Computed values

At the DFT-r2SCAN level, Nb2Co2In (Cmmm, #65) shows a net magnetic moment μ of 0.00 μB/atom.
At the DFT-r2SCAN level, GeF3 (R-3, #148) shows a fluorine electric field gradient (Vzz) of 15.1 ×10²¹ V/m² and an electric field gradient asymmetry η at the fluorine nucleus of 0.18.